Task: estimate the optB86b-vdW on r2SCAN geometries result for dissolved Ni in OsAl in Pm-3m (rich limits set by the pure elements or spontaneous vacancies, ignoring other compounds) (remark: the same calculation in r2SCAN missed its lab check; this route is in doubt).
Answer: equilibrium activation energy Q for diffusion via Os vacancies in the Os-rich limit, measured from its lowest-energy site 4.14 eV, equilibrium activation energy Q for diffusion via Al vacancies in the Os-rich limit, measured from its lowest-energy site 6.91 eV, equilibrium activation energy Q for diffusion via Os vacancies in the Al-rich limit, measured from its lowest-energy site 3.40 eV and equilibrium activation energy Q for diffusion via Al vacancies in the Al-rich limit, measured from its lowest-energy site 9.12 eV